According to Boltzmann equation in r2SCAN+rVV10, Y5BiP4 (space group R-3m) (remark: without scattering by electrons; metallic, and in good metals electrons carry most of the heat; the lattice part leaves out scattering by electrons, so may be too high) has a ratio of maximum to minimum directional lattice thermal conductivity at 300 K from the Boltzmann transport equation with the r2SCAN functional of 1.71, a lowest principal lattice thermal conductivity at 300 K from the phonon Boltzmann equation with r2SCAN force constants of 5.07 W/m·K and an average lattice thermal conductivity at 300 K (r2SCAN+rVV10) of 7.48 W/m·K.

At the r2SCAN meta-GGA level, Ca3Au2Zn2P4 (space group P-3m1) shows a formation enthalpy of -0.92 eV atom⁻¹.

According to r2SCAN+U, by a search for non-collinear orders, trinickel bis(arsenate) (Ni3(AsO4)2) (space group Cmce) has a M_tot (noncollinear) of 0.00 μB per formula unit.

According to r2SCAN's bands fitted to HSE06's (with spin-orbit coupling), Cu2BeGeTe4 (space group I-4) has a HSE06+SOC band gap of the bands used of 0.52 eV.

At the strained cells' stresses (r2SCAN) level, CuZn2AlS4 (space group I-42m) shows a longitudinal elastic constant c_l (input to AMSET) of 132 GPa.

At the Boltzmann equation in r2SCAN level, chalcopyrite lithium aluminum ditelluride shows a r2SCAN BTE coherent share of κ_lat at 300 K of 1.29 %, a r2SCAN anisotropy ratio (max/min) of the lattice thermal conductivity κ_L at 300 K of 1.34, a lattice thermal conductivity along the least conductive direction at 300 K (r2SCAN) of 6.45 W/m·K, a mode-averaged phonon linewidth normalized by frequency at 300 K with the r2SCAN meta-GGA of 1.1 % and a r2SCAN BTE lattice thermal conductivity at 300 K, averaged over x, y and z of 7.18 W/m·K.

At the Meep, on r2SCAN with the gap of HSE06 level, Ba6Ni5O15 (space group R32) shows a dense L/S contrast of the mask of 100 % and a mask ΔBF between two pitches of 9.5 nm.

At the HSEsol level, SrSn3Se4 (space group Pm) shows a cell volume per atom of 27.0 Å³/atom.

According to r2SCAN+U, rhombohedral NdCr3(BO3)4 (remark: 4f moments left out) has a net magnetization of 0.45 Bohr magnetons per atom.

According to an optimally tuned hybrid (PBE-based), zinc-blende ZnS (space group F-43m) has a tuned short-range exact-exchange admixture of 31.5 % and a spread of the Wannier function used for tuning of 2.07 Å².

According to r2SCAN meta-GGA, La2Pt3P (space group Fmmm) has a formation enthalpy of -1.33 eV atom⁻¹.

At the r2SCAN meta-GGA level, LiCa3RuO6 (space group R-3c) shows a compression modulus of 114 GPa.